First-principles data

Crystal  Symmetry  Case  Functional  Remark  Net magnetic moment [μB per atom]
monoclinic Cu$_7$Pt$_2$Co$_3$  P2/m  -  r2SCAN+rVV10  -  0.5
rhombohedral TlDySe$_2$  R-3m  -  r2SCAN meta-GGA  -  1.2
Fe10Si  -  (100) film, about 10 Å thick, with Ni for the outermost Fe  HSE06 hybrid DFT  -  2.4
rhombohedral CrFrSe$_2$  R-3m  -  HISS  -  0.8
(010) monoclinic NbGdO$_4$ surface  C2/c  11.0 Å slab  r2SCAN meta-GGA  -  1.2
(110) tetragonal Al$_4$Cu$_3$Mn surface  P4/mmm  4.1 Å slab  r2SCAN meta-GGA  -  0.5
(11-20) rhombohedral Ni$_4$PdCo$_2$ surface  R-3m  3.8 Å slab  DFT (PBEsol)  -  1.0
GaFeMn$_2$  -  (110)-oriented slab, thickness ~8 Å, Sn replacing the outermost Ga atoms  rMS-RPBEl  -  1.3
MnKF$_3$  -  (100)-oriented slab, thickness ~9 Å, Cl replacing the outermost F atoms  r2SCAN meta-GGA  -  1.0
(001) orthorhombic AlFe surface  Imma  12.3 Å slab  HSE06 hybrid DFT  doubtful: the cells may be in different spin or electronic states, so their differences needn't come from the stated change  1.3
(11-20) rhombohedral Ga$_4$NiCo$_2$Ir surface  R-3m  10.3 Å slab  DFT (PBEsol)  -  0.0
triclinic MoTiZrO$_6$  P1  -  DFT (PBEsol)  -  0.2
LaCrF6  Fm-3m  (001) surface, 4.2 Å film  r2SCAN meta-GGA  -  0.4
BaYb2NiO5  Immm  -  DFT-LDA  -  0.3
monoclinic FeNb$_3$Ta$_2$  Cm  -  DFT (PBEsol)  -  0.0
(110) tetragonal FeNi$_3$ surface  P4/mmm  3.5 Å slab  PBEsol+SOC  -  1.3
(110) tetragonal NiCo$_3$Mn$_4$ surface  P4/mmm  6.0 Å slab  r2SCAN meta-GGA  -  2.6
(100) tetragonal NiPdFe$_2$ surface  I4/mmm  9.0 Å slab  rMS-RPBEl  -  1.8
(100) tetragonal SnNi$_3$Pt$_4$ surface  I4/mmm  5.8 Å slab  HSE06 hybrid DFT  doubtful: the cells may be in different spin or electronic states, so their differences needn't come from the stated change  0.5
AuSc  -  (110)-oriented slab, thickness ~14 Å, Mn replacing the outermost Sc atoms  MS-PBEl  -  0.8
orthorhombic Ni$_3$Au$_3$Co  Imm2  -  r2SCAN meta-GGA  -  0.5
orthorhombic GaVO$_3$  Cmcm  -  DFT (PBEsol)  not the ground state  0.4
trigonal TlRuTeO$_6$  P312  -  HSE06 hybrid DFT  -  0.1
PrRuSi2  P21/m  -  DFT (PBEsol)  -  0.5